Computed values

Crystal	System	Functional	Remark	Log10 of the uptake rate on Mo(110) over that on SiOCH (150 °C)	Log10 of the uptake rate on Mo(110) over that on SiOCH (250 °C)	Log10 of the uptake rate on Mo(110) over that on SiOCH (350 °C)
bare Mo(110) versus methylated amorphous SiO2 (a model of SiOCH), with 2.8 Si-CH3 and 1.4 OH per nm²	initial uptake of bis(tert-butylimido)bis(dimethylamido)molybdenum with no inhibitor, precursor at 10 Pa	transition-state theory on optB88-vdW//r²SCAN+rVV10 (no better than guessing on published processes)	r2SCAN+rVV10 missed its lab check on sticking probabilities; first steps on ideal surfaces, not a film's selectivity; one patch of a glass that a learned potential made; the slab may have a lower form; this approach missed its lab check on selectivity; uptake on Mo(110) may be too high	0.0	0.0	0.0